Computed values

Ti6InSb [Amm2, no. 38]; r²SCAN; nearest neighbours (Ti–Ti) 2.77 Å; nearest neighbours (Ti–In) 2.86 Å; nearest neighbours (Ti–Sb) 2.87 Å
Tl2CuAuSe4 [I-4]; r²SCAN+rVV10; nearest neighbours (Cu–Se) 2.39 Å; nearest neighbours (Au–Se) 2.58 Å; nearest neighbours (Tl–Se) 2.70 Å
La2PdPt [R-3m, no. 166]; r²SCAN; nearest neighbours (La–Pt) 2.99 Å; nearest neighbours (La–Pd) 3.03 Å
HfVPd6 [P4/mmm, no. 123]; r²SCAN; nearest neighbours (Pd–Pd) 2.76 Å; nearest neighbours (V–Pd) 2.76 Å; nearest neighbours (Hf–Pd) 2.79 Å
ZrCo6Si4 [P-6m2, no. 187]; r²SCAN; nearest neighbours (Co–Si) 2.25 Å; nearest neighbours (Zr–Si) 2.84 Å
Ni2UO2(PO4)2 [C2/m, no. 12]; r²SCAN+U; nearest neighbours (P–O) 1.53 Å; nearest neighbours (U–O) 1.89 Å; nearest neighbours (Ni–O) 2.03 Å
Cu2Zn(PO4)(OH)3·2H2O [P2_1/c, no. 14]; r²SCAN+U; nearest neighbours (H–O) 0.97 Å; nearest neighbours (P–O) 1.54 Å; nearest neighbours (Cu–O) 1.93 Å; nearest neighbours (Zn–O) 1.93 Å
YNi3Zn9 [C2/m, no. 12]; r²SCAN; nearest neighbours (Ni–Zn) 2.45 Å; nearest neighbours (Y–Zn) 2.98 Å